Simulation summary

TaTe₄ (tantalum telluride) (P4/mcc) by PBEsol -> formation energy per atom -0.3 eV atom⁻¹
MgCdS₂ (magnesium cadmium sulfide) (P3m1), (112̄0) slab, 4.1 Å thin film by PBEsol -> ionization potential 6.4 eV
Ag-In compound Ag₂In₅ (C2/m) by r2SCAN -> density of states within about 0.4 eV of the Fermi energy 0.401 states/eV per atom
lonsdaleite (C), (101̄0) slab, d_slab = 8.7 Å, hydrogen termination by PBE0@PBE -> conduction band minimum below the vacuum level 0.5 eV